Simulation summary

AlOs [Pm$\bar{3}$m, No. 221], vacancy-mediated Hf diffusion, replacing aluminum, with an aluminum-site vacancy as its partner
functional: RPBE on r2SCAN geometries
remark: not checked against measurements; activation energies built on it missed their lab check
E$_{m}$ (3D): 3.99 eV
highest saddle-point energy for solute jumps, relative to the most stable solute–vacancy pair: 3.99 eV

hydroxyl-terminated α-Al$_{2}$O$_{3}$(0001) (15.3 μ-OH/nm²), band of the bend of OH bonded to two Al and Hf (the lower in wavenumber of 2 such; 2 modes per cell) at the reacting site after the step O-H* + HfBr4 → O-HfBr3* + HBr, cell area 1.4 nm²
functional: DFT-PBEsol
remark: not checked against measurements; the product may have lower forms
I$_{IR}$ per cell (E ⊥ surface): 23 km/mol

ruthenium [P6$_{3}$/mmc, No. 194], platinum atoms randomly occupying ruthenium lattice sites, c = 12.0/100 per lattice site
functional: DFT-PBEsol
RMS atomic displacement from lattice sites: 0.03 angstrom
greatest principal strain in any simulation cell with respect to the perfect crystal of equal volume, uncertain by ≤2 points: 0.3 %

amorphous In-Ga-Zn oxide (In:Ga:Zn = 3:1:1), O atom (of a hydroxyl; neighbours In at 2.12 Å (which has 6 O), In at 2.28 Å (5 O); H at 0.984 Å; 0.98 Å from the defect) at interstitial H (charge -1; as a hydroxyl; nearest metals Ga at 2.4 Å, In at 2.5 Å, In at 2.6 Å, Ga at 2.9 Å and In at 3.1 Å)
functional: HSE06 on r2SCAN geometries
remark: such values missed their lab check; a learned potential made the glass; it may ionize in a larger cell; metals trap two of the electrons, and in HSE06 such forms are almost never as stable as charge +1; includes a lasting rearrangement of the glass; the sign means little, as η is near 1
NQCC C_Q for ¹⁷O: 4.35 MHz
η$_{Q}$: 0.99

clean Cu(111), band of the antisymmetric Mo-O stretch of O bonded to Cu and Mo (one mode per cell) at the reacting site after the step MoO2Cl2 → MoO2Cl* + Cl*, cell area 0.9 nm²
functional: rev-vdW-DF2
remark: the product may have lower forms
average bond length for the stretching mode: 1.741 angstrom

beta-gallium oxide [C2/m, No. 12], defect pair of a Ga interstitial and a Mg-for-Ga substitution, charge +1, spin 1/2, on the Ga site with 6 O at a mean 2.00 Å, about C1 symmetry, nucleus: Ga with 4 O at 1.82 to 2.02 Å and 1 Ga at 2.48 Å, part of the defect, 2.48 Å from the atom with the most spin
functional: PBEsol on HSE06 geometries
remark: this charge is never the stable one
⁶⁹Ga quadrupolar coupling constant C$_{Q}$: -29.3 MHz
spin density integrated over the atom's Voronoi cell: 0.127 electrons

interstitial Pt in a-SiCN:H with 39 at.% H, q = +3, average of the lowest-energy sites of the cells
functional: DFT-r2SCAN
remark: this method missed its lab check; the glass is a bond-switching model; charge or spin leaves the guest in some cells
d$_{NN}$ of Pt: 1.87 angstrom

MgO [Fm-3m], F on O's site next to F on O's site, charge +1, spin 1/2, about D2h symmetry, nucleus: Mg with 5 O at 2.04 to 2.10 Å and 1 F at 2.19 Å, 3.09 Å from the atom with the most spin, mean of 4 alike
functional: PBEsol on HSE06 geometries
remark: this charge is never the stable one
²⁵Mg nuclear quadrupole coupling constant: 5.25 MHz
spin density integrated over the atom's Voronoi cell: 0.018 electrons

zincblende cadmium telluride, Cu-for-Cd substitution, lowest formation energy configuration for each q
functional: DFT-r2SCAN
remark: not checked against measurements
one third of the trace of the isotropic elastic dipole tensor, Tr(P)/3, in the -1 charge state with the Fermi energy at the valence-band edge (positive if the defect expands the lattice): -6.3 eV

α-quartz SiO2(0001) with 9.7 geminal silanols per nm², F atom (bonded to Ti; accepting an H bond from O; one of 4 alike) of intact adsorbed TiF4, coverage 0.70 per nm²
functional: r2SCAN ΔSCF on r2SCAN+rVV10 geometries
remark: not checked against measurements
F 1s XPS chemical shift referenced to the F atom bonded to Ti in the free TiF$_{4}$ molecule: -2.56 eV
initial-state term of ΔE$_{B}$(F 1s) relative to F attached to Ti in TiF$_{4}$ gas: -1.58 eV
F 1s BE shift due to final-state effects, referenced to F bound to Ti in TiF$_{4}$ vapor: -0.98 eV

gold [Fm$\bar{3}$m, No. 225], vacancy-mediated K diffusion, replacing gold, with a gold-site vacancy as its partner
functional: DFT-r2SCAN
remark: this method missed its lab check on differences between solutes
activation energy of diffusion with equilibrium vacancies: 0.51 eV
activation energy of diffusion at a fixed vacancy concentration: 0.08 eV

non-defective Al-O bond near the Al$_{2}$O$_{3}$-on-In$_{0.5}$Ga$_{0.5}$As(001) interface (As-terminated), 1.0 Å into the amorphous Al2O3 from interface 1, the upper As-terminated (001) face of In0.5Ga0.5As against Al2O3, total charge 0, reaction: Al-O + NH3 → Al-NH2 + H-O
functional: RPBE + transition-state theory with a kT/h prefactor
remark: one path at one site in one model; the bonds that change differ from those named; an end point may not be fully relaxed; the products have a lower arrangement; not checked against measurements
log10(k$_{reverse}$ [s⁻¹]) at 125 °C, incl. ZPE: 8.2
log10(k$_{reverse}$ [s⁻¹]) at 400 °C, incl. ZPE: 10.3

amorphous In-Zn oxide (In:Zn = 1:5), Zn atom (bonded to 4 O; 3.00 Å from the defect) at interstitial H (charge -1; as H on metal; nearest metals Zn at 1.6 Å, Zn at 1.9 Å, Zn at 2.1 Å, Zn at 3.0 Å and Zn at 3.1 Å)
functional: DFT-r2SCAN
remark: not checked against measurements; a learned potential made the glass; usually not the lowest form at this charge; without the cell's charged background, about 0.2 eV higher per unit of positive charge; with the core hole its sign may differ
Zn 1s binding energy shift in the initial-state approximation, relative to the Zn mean in the pristine film: -0.49 eV
initial-state ΔBE(Zn 1s) vs. the same atom without the defect: -0.28 eV

TiSi2 [Cmcm], dissolved Co, rich limits set by the pure elements or spontaneous vacancies, ignoring other compounds
functional: DFT-r2SCAN
remark: this method missed its lab check
Ti-rich equilibrium activation enthalpy of diffusion via V_Si, with its most stable site as the zero of energy: 1.19 eV
activation energy for Si-vacancy-mediated diffusion at equilibrium under Si-rich conditions, referenced to the most stable site: 2.21 eV

amorphous In-Zn-O with In:Zn = 1:2, In atom (bonded to 5 O; 3.85 Å from the defect) at an O vacancy holding one H (charge +1; as H on metal; the missing O was bonded to 2 In and 1 Zn; nearest metals Zn at 1.8 Å, In at 2.0 Å, In at 2.3 Å, In at 3.2 Å and Zn at 3.5 Å)
functional: LAK on r2SCAN geometries
remark: such values missed their lab check, which had only other elements; a learned potential made the glass
¹¹⁵In quadrupolar coupling constant C_Q: 161 MHz

4H-SiC (P63mc) with a substitutional Pb concentration of 1.3×10²¹/cm³ (2.78% of C lattice sites), ordered array of neutral impurities on hexagonal (h) sites, 4 nearest-neighbor Si, pure host's r2SCAN lattice, local symmetry 3m, spin-orbit coupling neglected
functional: DFT-r2SCAN
remark: not checked against measurements
computed undoped host band gap: 2.605 eV

CoCp2 adsorbed on Co/Si-terminated CoSi(100) precovered with 5.1 CH3 per nm², 1.56 nm² cell
functional: rev-vdW-DF2
minimum adsorbate–surface C–Co distance: 2.05 angstrom
minimum adsorbate–surface H–Co distance: 1.67 angstrom
r$_{max}$(Co–C), adsorbate-internal bonds: 2.19 angstrom
length of the longest C-C bond within the adsorbed species: 1.45 angstrom
d(C–H) in the adsorbate: 1.17 angstrom

In_i near the a-HfO$_{2}$/a-In$_{3}$GaZn$_{2}$O$_{8}$ interface, 5.3 Å into the amorphous HfO2 from interface 1, bonded to 6 O at charge +3, bonded to 1 Hf + 4 O at charge +1
functional: HISS
remark: one site in one model; one charge is only metastable; includes a wider rearrangement of the stack; the defect moves or rebonds away from this site; not converged with the cell's size; its depth differs with its charge; the same calculation in HSE06 missed its lab check
(+3/+2) charge transition level above the a-In$_{3}$GaZn$_{2}$O$_{8}$ VBM: 3.23 eV

a Ge dangling bond (backed by two Ge and one Si) near the interface of SiO2 on relaxed Si0.25Ge0.75(001), 0.5 Å into the Si0.25Ge0.75 from interface 2, total charge 0, reaction: Ge• + HF → Ge-F + H
functional: LC-ωPBE
remark: one path at one site in one model; not checked against measurements
reaction energy at infinite separation of reactants and products: 0.96 eV

amorphous phase of In-Ga-Zn-O with 2:3:1 cation stoichiometry, Ga atom (bonded to 4 O; to 5 O without the defect; 3.14 Å from the defect) at interstitial H (charge -1; as a hydroxyl; nearest metals In at 2.6 Å, Ga at 2.6 Å, In at 2.7 Å, Ga at 2.8 Å and In at 2.8 Å)
functional: DFT-r2SCAN
remark: not checked against measurements; a learned potential made the glass; metals trap two of the electrons, and in HSE06 such forms are almost never as stable as charge +1; includes a lasting rearrangement of the glass; without the cell's charged background, about 0.2 eV higher per unit of positive charge; with the core hole its sign may differ
Ga 1s binding energy shift in the initial-state approximation, relative to the Ga mean in the pristine film: 0.05 eV
initial-state ΔBE(Ga 1s) vs. the same atom without the defect: -0.24 eV

platinum dialuminide [Fm$\bar{3}$m, No. 225], fluorite structure, [100] tension at a constant hydrostatic pressure of 4 GPa, other stress components relaxed, stress and strain relative to the hydrostatic state
functional: DFT-r2SCAN
true tensile stress at 1% strain: 1.01 GPa
true tensile stress at 2.5% strain: 2.40 GPa
true tensile stress at 5% strain: 4.57 GPa
true tensile stress at 7.5% strain: 6.57 GPa

CaO [Fm-3m], in tension along [111], other stresses relaxed
functional: DFT-PBEsol
remark: the same calculation in r2SCAN missed its lab check; in r2SCAN an instability sets in before the peak
ideal tensile strength σ$_{ideal}$ at the first Cauchy stress maximum: 53.7 GPa

solid In2(dmae)2(Me)4, molecular crystal, space group Pna21
functional: rev-vdW-DF2
average In–O bond length: 2.232 angstrom
average In–C bond length: 2.178 angstrom
average In–N bond length: 2.570 angstrom
closest intermolecular C···H contact: 2.74 angstrom
intermolecular d$_{min}$(H···H): 2.22 angstrom
closest intermolecular O···H contact: 2.80 angstrom

amorphous HfO2 on amorphous InGa3Zn2O8, O atom (bonded to 3 Hf at 2.05 to 2.12 Å; 5.5 Å into the amorphous HfO2 from the interface) in a stack
functional: HSE06 ΔSCF
remark: atoms' shifts narrowly missed their lab check; one small model of the interface
O 1s chemical shift from the average binding energy in the bulk-like region of the amorphous HfO$_{2}$: -0.11 eV

fluorinated monoclinic HfO2(-111), with 18.3 F per nm², F atom (bonded to Mo, and to Hf of the surface) of intact adsorbed MoF6, coverage 0.76 per nm²
functional: r2SCAN on r2SCAN+rVV10 geometries
remark: the surface is metastable, as it has a lower form; a bond of the surface opens
Q$_{Bader}$ of F (ground state): -0.65 e
final-state Bader charge of F, including the core-hole charge: 0.00 e
gain in QTAIM electron population of the adsorbate due to the core hole (exaggerates the charge transfer): 0.08

wurtzite Al$_{0.67}$Sc$_{0.33}$N(0001) capacitor with short-circuited Pt(111) electrodes, t = 8 cation planes, chain-ordered alloy with zigzag chains of the less abundant cation, fcc Pt lattice-matched to the film by strain, abrupt single-domain model, 1 ML Nb replacing the outermost electrode plane at the top interface, P toward the top interface
functional: r2SCAN+rVV10
remark: not checked against measurements
mean bulk cation–anion polar displacement along the out-of-plane direction: 0.50 angstrom

GaAs [F-43m], (111) surface, 19.6 Å slab, with a stepped cut in a cell of 8.02 × 8.02 Å at 60°, on one of the slab's two faces, for the Ga atom 1.70 Å below the outermost atom
functional: DFT-r2SCAN
remark: may depend on the slab's thickness
partial charge from Bader analysis: 0.76 e
minimum Ga-As distance: 2.482 angstrom

rutile germanium dioxide [P4$_{2}$/mnm, No. 136], Rh-for-Ge substitution, charge 0, spin 1/2, about D2h symmetry, nucleus: O with 3 Ge at 1.88 to 1.91 Å, 3.93 Å from the atom with the most spin, mean of 8 alike
functional: PBEsol on HSE06 geometries
¹⁷O A$_{iso}$: -0.66 MHz
anisotropic ¹⁷O hyperfine coupling constant b (A∥ = a + 2b): -0.79 MHz
eQV_zz/h at the ¹⁷O nucleus: 7.76 MHz
spin density integrated over the atom's Voronoi cell: 0.004 electrons

wurtzite GaN alloyed with Be and Zr at 25% and 25% of the cation sites, respectively, zero stress, single Ga$_{24}$Be$_{12}$Zr$_{12}$N$_{48}$ SQS, homogeneous polarization switching via the nonpolar h-BN-like phase
functional: DFT (LDA)
remark: the same calculation in r2SCAN+rVV10 missed its lab check; real films switch at far lower fields
homogeneous-switching coercive field from the path's steepest slope, forward: 23.5 MV/cm
theoretical intrinsic coercivity from the steepest slope of the polarization-reversal path, backward: 19.9 MV/cm

intermediate in the aqueous oxidation of the Si-H bond of Si(SiH3)F2-H (a cluster model of silicon) by ClO⁻, 3 further explicit waters, etchant at 1 mol/L, multistep oxidation; at this point: adduct
functional: B3LYP-D4/C-PCM
interatomic distance r(Si-H) for the bond to the departing group: 1.481 angstrom
length of the new Si-O bond: 1.821 angstrom
angle between the newly formed bond and the leaving-group bond: 92 °

rhombohedral barium titanate [R3m, No. 160], Mo in an interstitial position
functional: DFT-r2SCAN
remark: the guest may have taken a host atom's site
net atomic charge of Mo from Bader analysis, defect charge state +6: 2.85 e
net atomic charge of Mo from Bader analysis, defect charge state +5: 2.83 e
net atomic charge of Mo from Bader analysis, defect charge state +4: 2.59 e
net atomic charge of Mo from Bader analysis, defect charge state +3: 2.36 e

amorphous In-Ga-O with In:Ga = 1:1, O atom (bonded to 2 In and 2 Ga; 3.89 Å from the defect) at an O vacancy holding two H (charge +2; as one H on metal and a hydroxyl; the missing O was bonded to 2 In and 2 Ga; nearest metals Ga at 2.0 Å, In at 2.3 Å, Ga at 2.3 Å, In at 3.0 Å and In at 3.3 Å)
functional: DFT-r2SCAN
remark: such values missed their lab check; a learned potential made the glass
NQCC C_Q for ¹⁷O: -3.57 MHz
η$_{Q}$: 0.31